Calculated properties

compound & symmetry & system & functional & remark & surface energy per unit area [J m⁻²] \\
\hline
La$_{3}$InGe(110) surface & Fmmm, #69 & d$_{slab}$ = 11.6 Å & r2SCAN+D3(BJ)-ATM & doubtful: it includes the strain energy of another functional's geometry & 1.2 \\